Within r²SCAN, Y$_2$Pt$_2$O$_7$ (Fd$\bar{3}$m, cubic) is found to have a cell volume per atom of 12.0 Å³ per atom.